Calculations on SnSiGe2 in P3m1 (at 3 GPa) with PBE yield a volume per atom of 25 A^3/atom.
With rev-vdW-DF2, we obtain for trigonal Hf2TiSe4Te2 in P3m1 (+0.8% biaxial strain in the (0001) plane) a volume per atom of 26 A^3/atom.
With MACE-MPA-0 (machine-learned potential), we obtain for trigonal Sn3SSeTe in P3m1 a volume per atom of 28 A^3/atom.
Calculations on TaZr2W4Al in P4/mmm with PBE yield a volume per atom of 18 A^3/atom.
With PBE+D3, we obtain for orthorhombic In2BSb3 in Imm2 a volume per atom of 29 A^3/atom.
Calculations on HfZr2O6 in P-3m1 with PBE yield a volume per atom of 11 A^3/atom.
With PBE, we obtain for monoclinic Ta3NbCr2N6 in Pm (no spin) a volume per atom of 11 A^3/atom.
With GFN1-xTB (tight binding), we obtain for orthorhombic TaMo3Se8 in Imm2 a volume per atom of 19 A^3/atom.